MoCo8 (space group I4/mmm) by EAM (force field) (remark: doubtful: it relaxed to a cell whose proportions differ from the given one's by over 8%) → GH 39.32 GPa, modulus of elasticity (Hill average) 109.3 GPa, elastic stiffness constant C11 227.5 GPa, elastic stiffness constant C12 104.1 GPa, elastic stiffness constant C13 171.9 GPa, elastic stiffness constant C33 183.8 GPa
ordered Sn0.5Ge0.5 (space group R3m, rhombohedral), neutral vacancy on the tin sublattice (site 4 of 7), 42-atom cell, Sn-rich by PBEsol → formation energy 0.81 eV
HfS4Sn (space group Pmc2_1, orthorhombic), two-dimensional structure, 3 layers by r2SCAN+D3(BJ) → theoretical Eg^dir 1.357 eV
Co4MgTi3 (space group R-3m, rhombohedral), neutral titanium on the magnesium site, 32-atom cell by PBEsol → mean outward relaxation of the nearest neighbours around the defect -0.034 angstrom, maximum host-atom displacement 0.090 angstrom
BiNa3Sb2Sr3(10-10) surface (space group P-62m, hexagonal), 21.3 Å film by PBEsol → specific surface energy 0.65 J/m^2
Ag4Sr(100) surface (space group I4/mmm, tetragonal), 4.3 Å film by r2SCAN+SOC (remark: doubtful) → work function φ 3.88 eV
Ta4MoCr (space group P4/mmm), neutral Ta-on-Cr antisite, 24-atom cell, from the pure elements by OFR2 (remark: doubtful: it includes the strain energy of another functional's geometry) → formation energy 0.23 eV
Hf4AuS8 (space group F-43m), (001) surface, 15.6 Å film by PBEsol → specific surface energy 0.44 J/m^2
lead(II,IV) oxide (Pb3O4) (space group P4_2/mbc, tetragonal), niobium substituting for lead (6-fold site), 1 in 12 by LDA (remark: doubtful: it includes the strain energy of another functional's geometry) → substitution energy -5.25 eV
W2Mo3S9Se, neutral S vacancy (site 6 of 9) in a sheet, 30-atom cell by r2SCAN (remark: doubtful) → electron affinity χ 4.71 eV
CaGe2IrMn (space group I-4m2, tetragonal), nickel substituting for iridium, 20% Ni by HSE12s → density of states within about 0.4 eV of the Fermi energy 0.324 states/eV per atom, spin polarisation of the electronic states near the Fermi level 13.70 %, M_tot per cell 20.73 Bohr magnetons, largest atomic spin magnetic moment 4.317 Bohr magnetons
ordered Mg0.25Cd0.75Te0.5Se0.5 (space group Cmm2, orthorhombic) by MACE-MPA-0+D3(BJ) (machine-learned potential) → polycrystalline shear wave velocity 1.542 km s⁻¹, Debye temperature from elastic constants 164.3 K
FeGa3Sc4(110) surface (space group P4/mmm, tetragonal), 9.1 Å film by HSE06 → theoretical energy gap 0.00 eV
LiScAuAl (space group F-43m), (110) surface, 4.5 Å film by PBEsol → ionization potential (IP) 3.58 eV
AsCuK4LiSb (space group Cm, monoclinic) by PBEsol → volume 30.6 A^3/atom
CdPb4S3Se2(100) surface (space group I4mm, tetragonal), 6.3 Å film by TASK → theoretical energy gap 0.00 eV
Al5CoNb (space group P4/mmm, tetragonal), neutral niobium on the cobalt site, 28-atom cell, from the pure elements by HSE06 (remark: doubtful: it includes the strain energy of another functional's geometry) → formation energy 3.02 eV
Cs2FeH6Mg (space group P-3m1, trigonal) by r2SCAN → bulk modulus B 23 GPa
ordered HfAs0.5P0.5(11-20) surface (space group R3m, rhombohedral), 7.3 Å film by r2SCAN → specific surface energy 1.82 J/m^2
PdPtScZr(110) surface (space group F-43m, cubic), 9.3 Å film by MS1 → work function φ 3.59 eV
NbO4V (space group Pmc2_1, orthorhombic) by HSE06 (remark: doubtful: it includes the strain energy of another functional's geometry) → formation energy from the elements -2.71 eV atom⁻¹
ordered Cu2GeSTe0.5Se1.5 (space group P1, triclinic) by PBEsol → density of states within about 0.4 eV of the Fermi energy 0.279 states/eV per atom, energy of mixing ΔE_mix (reference states: Cu2GeSSe2 and Cu2GeSTe2, both in space group Imm2) 7.359 meV atom⁻¹
MnO6PbTe (space group P312, trigonal) by MACE-MPA-0 (machine-learned potential) (remark: not the ground state) → GH 41.72 GPa, modulus of elasticity (Hill average) 108.2 GPa, elastic stiffness constant C11 195.8 GPa, elastic stiffness constant C12 82.93 GPa, elastic stiffness constant C13 52.40 GPa, elastic stiffness constant C33 95.45 GPa
AlMg2Pd4Y(11-20) surface (space group R-3m, rhombohedral), 11.3 Å film by PBEsol → work function φ 3.97 eV